Simulation summary

CoCuAl3 (space group P3m1, trigonal) by r²SCAN → net magnetization 0.00 μB per atom
BaCu6O4 (space group Pnna, orthorhombic) by r2SCAN+U → formation energy per atom -1.02 eV atom⁻¹
Sr2RuC18H18Br6 (space group P-1, triclinic) by HSE06 → theoretical direct band gap 3.08 eV, theoretical energy gap including spin-orbit interaction 2.94 eV
Ba2Pb2ZrO6 (space group R-3, rhombohedral) by r²SCAN → V/N 21.4 Å³ per atom
Hf2ZrB4N (space group R-3m), spin-orbit: if heavy by the bands' velocities (r2SCAN, with PBEsol's spin-orbit correction) → Drude plasma frequency from r2SCAN, SOC-corrected where applicable 5.03 eV
Ra6IrPt (space group R3, rhombohedral) by isotropic Eliashberg theory in r2SCAN → superconducting critical temperature Tc (isotropic Migdal–Eliashberg, r2SCAN) 0.0 K
BaPd5Sb4 (space group C2/m, monoclinic), (001) slab by r²SCAN → WF 3.25 eV
Hf2ReH (space group Immm), (001) surface by r2SCAN+rVV10 → WF 4.09 eV